## Hf<sub>4</sub>ZrC<sub>5</sub> in I4/m
r2SCAN results
Hf-site V<sub>zz</sub>: -0.93 ×10²¹ V/m²
η of the EFG at Hf: 0.14
modulus of the hafnium nuclear quadrupole coupling e²Qq/h: 75.5 MHz
highest NQR transition frequency for Hf: 16.2 MHz
Zr-site V<sub>zz</sub>: -0.74 ×10²¹ V/m²
η of the EFG at Zr: 0.00